Computed values

crystal & space group & case & method & remark & ²⁷Al isotropic hyperfine coupling constant [MHz] & ²⁷Al dipolar hyperfine coupling b (A_∥ = a_iso + 2b) [MHz] \\
\hline
wurtzite AlN & P63mc & Sc on Al's site next to a vacancy of N, charge -1, spin 1, about Cs symmetry, nucleus: Al with 3 N at 1.92 to 1.94 Å, 2.87 Å from the atom with the most spin, mean of 2 alike & HSE06 & the isotropic part lacks core polarization & 131 & 8.94 \\
α-aluminum oxide & No. 167 & Zr on the Al site paired with an interstitial H atom (Zr_Al–H_i), charge -1, spin 1/2, about C1 symmetry, nucleus: Al with 6 O at 1.85 to 2.01 Å, 3.44 Å from the atom with the most spin & DD-PBE0 on HSE06 geometries & the isotropic part lacks core polarization & 15.3 & 0.90 \\